DFT results

- Mn3Na2S4 (No. 8): r²SCAN+rVV10 largest atomic moment 4.00 μB, magnetisation 0.31 T
- CoRuSbO6 (P42nm): r²SCAN+U largest atomic moment 2.46 μB, magnetisation 0.00 T